First-principles data

compound	symmetry	case	functional	remark	result
Ag2LaSrSi2	Pmma	-	DFT (PBEsol)	-	average DOS within approximately ±0.4 eV of the Fermi level 0.588 states/eV per atom
MoTi4GeSi2	Cmmm	-	HISS	-	average DOS within approximately ±0.4 eV of the Fermi level 0.512 states/eV per atom
ZrNb4B6	Cmmm	at the lattice parameters of Nb4VB6	MS0	-	average DOS within approximately ±0.4 eV of the Fermi level 0.188 states/eV per atom
In8Cu2AuAg	I4/mmm	-	optB86b-vdW	-	average DOS within approximately ±0.4 eV of the Fermi level 0.360 states/eV per atom
MnPd8	I4/mmm	spins ferromagnetic	DFT (PBEsol)	-	average DOS within approximately ±0.4 eV of the Fermi level 1.308 states/eV per atom; near-E_F spin polarization 14.88 %; largest on-site spin moment 3.886 μB
Pd2USi2	I4/mmm	(001) in-plane biaxial strain of +2.4%	DFT (LDA)	-	average DOS within approximately ±0.4 eV of the Fermi level 1.585 states/eV per atom; total energy per atom referenced to zero strain 11.58 meV/atom; mean in-plane normal stress in the tension-positive convention 4.279 GPa
Pt2Sn2TaSe10	P-3m1	-	r2SCAN+D3(BJ)	-	average DOS within approximately ±0.4 eV of the Fermi level 0.196 states/eV per atom
Cr2Ti2CN3	Cmm2	+1.5% strain along [001], no Poisson relaxation	DFT (PBEsol)	-	average DOS within approximately ±0.4 eV of the Fermi level 0.544 states/eV per atom; largest on-site spin moment 1.996 μB; total energy per atom referenced to zero strain 3.140 meV/atom; σ (uniaxial, tension positive) 8.065 GPa
Fe2PtPd4Ni5	Pm	-	SCAN	-	average DOS within approximately ±0.4 eV of the Fermi level 0.766 states/eV per atom; near-E_F spin polarization -61.01 %; largest on-site spin moment 3.312 μB
MnTiSb2	P-3m1	spins up-up-down	MS-B86bl	-	average DOS within approximately ±0.4 eV of the Fermi level 0.608 states/eV per atom; near-E_F spin polarization -0.51 %; largest on-site spin moment 3.649 μB
Cu4Ni	P42/m	-	MS1	-	average DOS within approximately ±0.4 eV of the Fermi level 0.514 states/eV per atom
Ti10B5CSi4	Pm	uniaxial strain ∥ [100]: +1%	DFT (PBEsol)	-	average DOS within approximately ±0.4 eV of the Fermi level 0.489 states/eV per atom; total energy per atom referenced to zero strain 0.466 meV/atom; σ (uniaxial, tension positive) 1.544 GPa
InRu3Ta8	P4/mmm	-	DFT (PBEsol)	-	average DOS within approximately ±0.4 eV of the Fermi level 0.852 states/eV per atom
Sn2P3O10	Cm	at the lattice parameters of Pb2P3O10	DFT (PBEsol)	doubtful: the average over energy may be far from the value at the Fermi level itself, and can even change the other way	average DOS within approximately ±0.4 eV of the Fermi level 0.222 states/eV per atom
orthorhombic perovskite MoSrO3	Imma	(001) in-plane biaxial strain of -0.8%	EV93	-	average DOS within approximately ±0.4 eV of the Fermi level 0.392 states/eV per atom
BiHg4Ca2Ba2Sb3	Cm	at the lattice parameters of Ba2Ca2Au4BiSb3	DFT (PBEsol)	-	average DOS within approximately ±0.4 eV of the Fermi level 0.447 states/eV per atom
Pt2Ti2VS10	P-3m1	-	PBEsol+SOC	-	average DOS within approximately ±0.4 eV of the Fermi level 0.325 states/eV per atom; largest on-site spin moment 1.081 μB; max. abs. orbital moment on a single atom 0.011 μB
TiSnZr2Te8	C2/m	(001) in-plane biaxial strain of -1.5%	rev-vdW-DF2	-	average DOS within approximately ±0.4 eV of the Fermi level 0.491 states/eV per atom; total energy per atom referenced to zero strain 2.882 meV/atom; mean in-plane normal stress in the tension-positive convention -0.888 GPa
Ga4N2PAs	P3m1	P3m1 atomic arrangement with 10% mixed pairs	GAM	-	average DOS within approximately ±0.4 eV of the Fermi level 0.062 states/eV per atom
BaSrZrTaO6	P42/mmc	-	DFT (PBEsol)	-	average DOS within approximately ±0.4 eV of the Fermi level 0.188 states/eV per atom; highest Γ-point phonon frequency of the simulation cell 793.5 1/cm; total-energy difference E − E(ordered F-43m) -2.044 meV/atom
Ag8V	I4/mmm	ferromagnetic order	BEEF-vdW	-	average DOS within approximately ±0.4 eV of the Fermi level 0.616 states/eV per atom; near-E_F spin polarization 48.08 %; largest on-site spin moment 2.801 μB
Hf3NbO8	P-4m2	-	DFT (r2SCAN)	-	average DOS within approximately ±0.4 eV of the Fermi level 0.293 states/eV per atom
InGaFe	Pmmm	AFM stacking of FM (010) layers	DFT (r2SCAN)	-	average DOS within approximately ±0.4 eV of the Fermi level 0.428 states/eV per atom; largest on-site spin moment 2.088 μB
SnSTe	Pm	Pm atomic arrangement with 43% mixed pairs	DFT (LDA)	doubtful: a label or description may not fit the structure that was computed	average DOS within approximately ±0.4 eV of the Fermi level 0.299 states/eV per atom
Be8HfTi3	Fmmm	-	r2SCAN-L	-	average DOS within approximately ±0.4 eV of the Fermi level 0.608 states/eV per atom
Hf2Zr2C2SeS	P3m1	P3m1 order with 5% unlike pairs	rSCAN	-	average DOS within approximately ±0.4 eV of the Fermi level 0.207 states/eV per atom
V5MgO12	C2	uniaxial strain ∥ [100]: -1%	DFT (PBEsol)	-	average DOS within approximately ±0.4 eV of the Fermi level 0.370 states/eV per atom; near-E_F spin polarization 51.24 %; largest on-site spin moment 1.383 μB; total energy per atom referenced to zero strain 0.357 meV/atom; σ (uniaxial, tension positive) -0.861 GPa
LaY2Zn6Al6	Fmmm	-	DFT (r2SCAN)	-	average DOS within approximately ±0.4 eV of the Fermi level 0.276 states/eV per atom; Hill-averaged shear modulus G_H 53.54 GPa; Hill-averaged Young's modulus 133.1 GPa; Hill-averaged Poisson ratio 0.243; aggregate compressional wave velocity V_P 5.526 km s⁻¹; polycrystalline shear wave velocity 3.221 km s⁻¹
VMoSi	Pnma	-	hybrid DFT (HSE06)	-	average DOS within approximately ±0.4 eV of the Fermi level 0.479 states/eV per atom
Zr5Sb4	P63/mcm	-3% biaxial (11-20) strain at constant perpendicular cell length	rSCAN	-	average DOS within approximately ±0.4 eV of the Fermi level 0.540 states/eV per atom
WTiO4	C2/m	at the lattice parameters of TiVO4	DFT (PBEsol)	-	average DOS within approximately ±0.4 eV of the Fermi level 0.469 states/eV per atom
CoIrTi2	R-3m	-	vdW-DF	-	average DOS within approximately ±0.4 eV of the Fermi level 0.855 states/eV per atom; largest on-site spin moment 1.086 μB